{"compound": "SnPb", "space_group": "Pmna", "method": "r2SCAN meta-GGA", "lowest optical phonon at the zone centre (negative if imaginary) [cm⁻¹]": 10.86}
{"compound": "Al₄NP₃", "space_group": "P4̄m2", "method": "PBEsol+D3", "hole mass (harmonic mean over directions) [m_e]": 0.366}
{"compound": "Zr4SiGe", "space_group": "Imma", "method": "DFT (PBEsol)", "formation energy [eV/atom]": -0.74}
{"compound": "IrCrS", "space_group": "Cmcm", "method": "r²SCAN+D3(BJ)", "volume [Å³/atom]": 16.2}
{"compound": "CrSe2", "space_group": "Pa-3", "method": "LDA+SOC", "magnetic moment [μB/atom]": 0.71}
{"compound": "trilithium niobate (Li₃NbO₄)", "space_group": "I4/mmm", "system": "at 9 GPa", "method": "DSH", "theoretical smallest direct gap [eV]": 3.554}
{"compound": "LiVO2", "space_group": "R-3m", "method": "DFT (PBEsol)", "density of states within about 0.2 eV of the Fermi level [states/eV per atom]": 0.528, "mean Fermi velocity [10⁵ m/s]": 2.862}
{"compound": "Mn₃V₂", "space_group": "I4/mmm", "method": "AM05", "formation energy [eV/atom]": -0.20}
{"compound": "BaCaZn2Al2", "space_group": "P-3m1", "method": "HSE06 hybrid DFT", "volume [Å³/atom]": 25.6}
{"compound": "SnHf₂STe₄Se", "space_group": "P1", "method": "DFT (PBEsol)", "remark": "doubtful: it includes the strain energy of another functional's geometry", "formation energy [eV/atom]": -0.67}
{"compound": "HfCu₂Rb₂S₄", "space_group": "C222", "system": "+1.5% uniaxial strain along [001]", "method": "r²SCAN+SOC", "volume [Å³/atom]": 24.4}
{"compound": "Zn₅Be₃S₅Se₃", "space_group": "P3m1", "method": "DFT (PBEsol)", "elastic Debye temperature [K]": 369.7}